tetragonal Na3PS4 [P-421c] was studied in r²SCAN, where its highest linear electro-optical (Pockels) coefficient equals 2.62 pm/V, its maximum electro-optic figure of merit n³r equals 19.9 pm/V and its max. EO figure of merit n³r/εr (εr parallel to the field) equals 2.22 pm/V.
B1 Co2 Fe1 [Pnma, #62] (300 K) was studied in r²SCAN (remark: metallic, and in good metals electrons carry most of the heat; the lattice part leaves out scattering by electrons, so may be too high), where its single-grain lattice thermal conductivity κl (a axis, 100 nm grain) equals 7.1 W/m-K, its κL ∥ b (within one 100 nm grain) equals 8.2 W/m-K and its phonon thermal conductivity in the c direction inside one 100 nm grain equals 6.2 W/m-K.
Al1 O6 Sc3 [R-3, #148] was studied in r²SCAN, where its average on-site force constant of Sc equals 284 N/m, its average on-site force constant of Al equals 296 N/m and its average on-site force constant of O equals 220 N/m.
Conduction electrons in Cu1 Hf1 Sc1 Se4 [Imma, #74] was studied in HSE06 + SOC, where its highest power factor normalised by the relaxation time at 300 K equals 3.1 ×10¹⁰ W/(m K² s), its highest power factor normalised by the relaxation time at 600 K equals 13 ×10¹⁰ W/(m K² s) and its highest power factor normalised by the relaxation time at 900 K equals 27 ×10¹⁰ W/(m K² s).